Q: What does r2SCAN+rVV10 give for SrZnO2 (strontium zinc oxide) (Pnma)?
A: The enthalpy of formation is -2.38 eV per atom.

Q: What does GGA-PBE give for Au1 Pd2 Zr1 (I4/mmm)?
A: The enthalpy of formation is -0.73 eV per atom.

Task: estimate the r2SCAN meta-GGA result for Gd1 Ru3 Si2 (P6/mmm).
Answer: enthalpy of formation -0.68 eV per atom

Q: What does r2SCAN+rVV10 give for Hg1 Na2 O2 (I4/mmm)?
A: The enthalpy of formation is -1.23 eV per atom.

Q: What does r2SCAN meta-GGA give for Lu2 Pr3 Pt3 (P6_3/mcm)?
A: The enthalpy of formation is -1.00 eV per atom.

Task: estimate the GGA-PBEsol result for Ba4 Cd2 H2 Pd11 (C2/m).
Answer: enthalpy of formation -0.48 eV per atom

Task: estimate the r2SCAN meta-GGA result for In1 Mg1 Pd2 (Fm-3m).
Answer: enthalpy of formation -0.70 eV per atom

Q: What does r2SCAN+rVV10 give for ordered Ba0.2Ca0.8Te (I4/mmm)?
A: The enthalpy of formation is -1.91 eV per atom.

Q: What does r2SCAN+U give for Co1 Ga1 La2 O6 (R-3)?
A: The enthalpy of formation is -2.80 eV per atom.

Q: What does GGA-PBE give for La2InGe2 (P4/mbm)?
A: The enthalpy of formation is -0.77 eV per atom.

Task: estimate the vdW-DF3-opt2 result for Sc2PI2 (R-3m).
Answer: enthalpy of formation -1.45 eV per atom

In experiments on GeS (orthorhombic, Pnma), the formation enthalpy is -69 kJ/mol.
Task: estimate the r2SCAN+D4 result for GeS (Pca21).
Answer: enthalpy of formation -0.23 eV per atom

Q: What does r2SCAN meta-GGA give for Co1 Fe1 P1 (Pnma)?
A: The enthalpy of formation is -0.43 eV per atom.

Task: estimate the GGA-PBE result for CsRhPbSn3 (Fmm2).
Answer: enthalpy of formation -0.28 eV per atom

Q: What does r2SCAN meta-GGA give for Al3 Os1 (P6_3/mmc)?
A: The enthalpy of formation is -0.52 eV per atom.

Task: estimate the r2SCAN+rVV10 result for ThIr3Si2 (P6/mmm).
Answer: enthalpy of formation -0.99 eV per atom

Q: What does r2SCAN+rVV10 give for NbS2I2 (P-1)?
A: The enthalpy of formation is -0.78 eV per atom.

Q: What does r2SCAN meta-GGA give for Nb3 O3 Y1 (Pm-3m)?
A: The enthalpy of formation is -1.84 eV per atom.

Q: What does r2SCAN meta-GGA give for MgInRhO4 (Imma)?
A: The enthalpy of formation is -1.80 eV per atom.

Task: estimate the r2SCAN+rVV10 result for ThRh2Ge2 (I4/mmm).
Answer: enthalpy of formation -0.93 eV per atom

Task: estimate the r2SCAN meta-GGA result for La1 Ta5 W3 Zr1 (P4/nmm).
Answer: enthalpy of formation -0.01 eV per atom

Task: estimate the r2SCAN+rVV10 result for Bi1 I7 Th1 (C2/m).
Answer: enthalpy of formation -0.97 eV per atom

Task: estimate the GGA-PBE result for N2 Sr1 Ta1 (R-3m).
Answer: enthalpy of formation -1.00 eV per atom

Q: What does optB86b-vdW give for PbOF (P2/c)?
A: The enthalpy of formation is -1.62 eV per atom.

Q: What does r2SCAN meta-GGA give for CrB-type ThIr?
A: The enthalpy of formation is -1.09 eV per atom.

Task: estimate the r2SCAN+rVV10 result for Bi2 Li2 Th1 (P-3m1).
Answer: enthalpy of formation -0.71 eV per atom

Task: estimate the r2SCAN meta-GGA result for Al8 Cu4 Pa1 (I4/mmm).
Answer: enthalpy of formation -0.27 eV per atom

Q: What does r2SCAN meta-GGA give for YOs2B2 (Fddd)?
A: The enthalpy of formation is -0.54 eV per atom.

Q: What does r2SCAN+rVV10 give for Ba1 S3 Sn1 (Pnma)?
A: The enthalpy of formation is -1.37 eV per atom.

Q: What does GGA-PBEsol give for Mg2TiNi2 (I4mm)?
A: The enthalpy of formation is -0.25 eV per atom.

Q: What does r2SCAN meta-GGA give for Na1 Ni3 O6 (C2/m)?
A: The enthalpy of formation is -1.18 eV per atom.

Task: estimate the r2SCAN+rVV10 result for ordered Hg0.5Cd0.25Zn0.25S (P-4m2).
Answer: enthalpy of formation -0.52 eV per atom